[LAK on r2SCAN geometries] a-InGaO (In:Ga = 1:1), In atom (bonded to 6 O at 2.08 to 2.30 Å), quenched sample no. 6, free of defects (remark: such values missed their lab check, which had only other elements; a learned potential made the glass): quadrupole coupling C_Q of ¹¹⁵In = 259 MHz
[LAK on r2SCAN geometries] a-InZnO (In:Zn = 5:1), O atom (bonded to 3 In and 1 Zn; 2.99 Å from the defect) at an O vacancy holding one H (charge +1; as H on metal; the missing O was bonded to 4 In; nearest metals In at 2.0 Å, In at 2.4 Å, In at 2.5 Å, In at 2.7 Å and Zn at 3.1 Å) (remark: such values missed their lab check; a learned potential made the glass): quadrupole coupling C_Q of ¹⁷O = 1.96 MHz
[HSE06 ΔSCF on r2SCAN+rVV10 geometries] hydroxylated m-ZrO2(-111) slab with 4.5 bridge-bonded OH per nm² of surface, Ti atom (in Cl3Ti; bonded to 3 Cl, and to 2 O of the surface) of the adsorbed product of the step O-H* + TiCl4 → O-TiCl3* + HCl, 0.75 nm⁻² coverage (remark: its lab check passed, but had no case like this; its calibration, in a metal, may not carry over; the product may have lower forms; less sure, as electrons probably drifted into a level that the hole pulls down; less sure for a transition metal in a compound): core-level Ti 2p3/2 binding energy (from the vacuum level of the adsorbate-free surface, calibrated to one measured line) = 462.19 eV
[DD-r2SCAN] monoclinic HfO2 (P21/c), vacancy of O next to a vacancy of O, on the O site with 4 Hf neighbours at a mean 2.20 Å and the O site with 3 Hf neighbours at a mean 2.08 Å, net spin 0 μB at charge +2 and 1 μB at charge +1, in a metastable form at charge +2 (remark: the pair isn't bound at some charges; such values missed their lab check): vertical emission energy if radiative (electron capture at charge +2) = 1.69 eV, vertical photoionization energy (electron release from charge +1) = 3.39 eV
[rev-vdW-DF2] SiH2F* dissociation to SiH2* and F* on NiSi(010) with mixed Ni/Si termination (indexed with b < a < c) (remark: not checked against measurements; a bond is so stretched that an adsorbate may be little more than its pieces): reaction energy (each species adsorbed separately) = -0.56 eV
[r2SCAN ΔSCF on r2SCAN+rVV10 geometries] clean Al(111), C atom (bonded to H and 2 C, and to Al of the surface) of intact adsorbed CoCp(CO)2, 0.91 nm⁻² coverage (remark: not checked against measurements; partly dissociated, with a bond stretched by over 18%): core-level C 1s binding-energy shift (relative to C bonded to H, 2 C and Co in gaseous CoCp(CO)2, after adding the adsorbate-free surface's work function) = -3.18 eV, initial-state part of the C 1s shift (relative to C bonded to H, 2 C and Co in gaseous CoCp(CO)2, after adding the adsorbate-free surface's work function) = -0.95 eV, final-state (screening) part of the C 1s shift (relative to C bonded to H, 2 C and Co in gaseous CoCp(CO)2, after adding the adsorbate-free surface's work function) = -2.23 eV
[r2SCAN ΔSCF] cubic diamond (carbon), complex formed by a substitutional As dopant and a substitutional Al dopant, charge +2, atom: Al with 9 C at 1.79 to 2.18 Å and 1 As at 2.23 Å, part of the defect (remark: such values missed their lab check, which had only other elements; one k-point can split like atoms by about 0.3 eV): initial-state part of the Al 2p shift (relative to Al on C's site at charge -1) = 6.26 eV
[HSE06 on r2SCAN+rVV10 geometries] a bilayer of PtSSe (S-Pt-Se from the bottom) on HfS2 in AbC BaC stacking, sites lettered from the bottom, anions in capitals, strained to a common lattice (remark: not checked against measurements): valence band maximum relative to the vacuum above (at 0.24 of the way from Γ to K) = -5.989 eV, share of the valence band maximum on layer 1 from the bottom = 18 %, share of the valence band maximum on layer 2 from the bottom = 82 %, conduction band minimum relative to the vacuum above (at M) = -4.341 eV, share of the conduction band minimum on layer 1 from the bottom = 99 %, share of the conduction band minimum on layer 2 from the bottom = 1 %
[rev-vdW-DF2] Al(CH3CH(CH2)CH3)2(a) + ZrI4(a) → Al(CH3CH(CH2)CH3)2I(a) + ZrI3(a) on Al-terminated D023-ZrAl3 (110) (remark: this method missed its lab check; close to its periodic image, so may depend on the cell's size): activation barrier from the separately adsorbed reactants = 0.61 eV
[PBEsol ΔSCF on r2SCAN+rVV10 geometries] hydroxylated α-quartz SiO2(0001) (9.7 geminal OH/nm²), Si atom (bonded to 2 Cl, and to O of the surface) of intact adsorbed SiCl2, 0.70 nm⁻² coverage (remark: its lab check passed, but had no case like this): core-level Si 2p3/2 binding energy (from the vacuum level of the adsorbate-free surface, calibrated to one measured line) = 107.62 eV, core-level Si 2p3/2 binding-energy shift (relative to the substrate's own line) = -0.82 eV
[HSE06] interstitial H atom near the interface of a Si3N4 layer on Si(111), d = 0.8 Å from interface 2 into a-Si3N4, bonding: 1 N (q = +1), 1 Si (q = -1) (remark: one site in one model; the H stays a proton, with its electrons on the stack's own atoms; this method missed its lab check): isotropic Si-29 hyperfine coupling of the atom with the most spin (charge state 0) = -172.9 MHz
[r2SCAN+rVV10] lead adatom on osmium (0001) (remark: this method missed its lab check on metal adatoms): adsorption energy from the free atom (negative if bound) = -4.472 eV
[rev-vdW-DF2] clean Pt(111), ordered monolayer of the thiol C10H5F17S (R-SH → RS* + ½ H2, R = 1H,1H,2H,2H-perfluorodecyl), 3 molecules/nm², 1 per cell: number of gauche bonds in the tails = 0 per cell, mean number of bonds to the surface = 2 per molecule, mean bond length from the molecule's S to the surface's Pt = 2.31 Å
[LAK on r2SCAN geometries] a-In–Ga–Zn–O with cation ratio In:Ga:Zn = 1:4:1, Ga atom (bonded to 5 O at 1.87 to 2.01 Å), quenched sample no. 7, free of defects (remark: such values missed their lab check; a learned potential made the glass): quadrupole coupling C_Q of ⁷¹Ga = 15.0 MHz
[rev-vdW-DF2] dissociation of adsorbed CH3CCH into adsorbed CH2CCH and H on Si/Ti-terminated C54 TiSi2(131) (a < b < c setting) (remark: this method missed its lab check): activation barrier from the adsorbed reactant = 0.72 eV, energy of the transition state relative to the gas-phase reactant = -2.07 eV
[r2SCAN-D4/SMD//B3LYP-D4 with no outer waters] the aqueous conversion of [Hf(C7H5O2)(OH)3(H2O)2] (distorted pentagonal bipyramidal, singlet, ligand bound by 2 carboxyl O) to [Hf(C7H5O2)(OH)3(H2O)] (octahedral, singlet, ligand bound by 2 carboxyl O), balanced by liquid water; ligand, in any protonation state: benzoate (remark: not checked against measurements): standard Gibbs energy change at 25 °C = -4.5 kJ/mol